* dimerized Si(100) (2×1) with a single H chemisorbed on every dimer atom, one impact of a neutral 50 eV Ar atom, incident at 75° from the normal, on a line that passes 1.98 Å from H 1.4 Å above the top and 1.01 Å from H 1.4 Å above the top, slab at 0 K: r2SCAN+rVV10 on r2SCAN geometries (remark: not checked against measurements; a longer run might end differently; one trajectory, not a mean) total-energy difference, final state (relaxed slab, departed species at rest) minus initial state (undisturbed slab, free projectile) 2.49 eV
* surface-fluorinated monoclinic HfO2(-111) (F areal density 18.3 nm⁻²), one impact of a neutral 25 eV Ar atom, incident along the normal, on a line that passes 1.88 Å from F 1.8 Å above the top and 1.18 Å from F 1.2 Å above the top, slab at 0 K: RPBE on r2SCAN geometries (remark: not checked against measurements; a longer run might end differently; one trajectory, not a mean; too near zero to tell its sign) total-energy difference, final state (relaxed slab, departed species at rest) minus initial state (undisturbed slab, free projectile) -0.17 eV
* unpassivated a-Al2O3, one impact of a neutral 15 eV Ar atom, normal incidence, impact line 0.79 Å from an O atom 0.6 Å below the top and 0.88 Å from an Al atom 1.2 Å below the top, slab at 0 K: PBEsol on r2SCAN geometries (remark: not checked against measurements; one trajectory, not a mean; a learned potential made the glass) total-energy difference, final state (relaxed slab, departed species at rest) minus initial state (undisturbed slab, free projectile) 1.32 eV
* clean W(100), one impact of a neutral 25 eV He atom, normal incidence, impact line 1.45 Å from a top W atom and 1.35 Å from another W atom 1.5 Å below the top, slab at 0 K: RPBE on r2SCAN geometries (remark: not checked against measurements; a longer run might end differently; one trajectory, not a mean) permanent energy change from the He impact (relaxed slab with the He and any ejected species at rest, vs. untouched slab and free projectile) 6.22 eV
* reconstructed a-SiO2 surface with F, one impact of a neutral 15 eV Ar atom, incident along the normal, aimed at a point 0.1 Å from the highest atom, which is F, on a line that passes 0.10 Å from F 0.8 Å above the top and 1.02 Å from Si 0.4 Å below the top, slab at 0 K: RPBE on r2SCAN geometries (remark: not checked against measurements; a longer run might end differently; one trajectory, not a mean; a learned potential made the glass) permanent energy change from the Ar impact (relaxed slab with the Ar and any ejected species at rest, vs. untouched slab and free projectile) 3.36 eV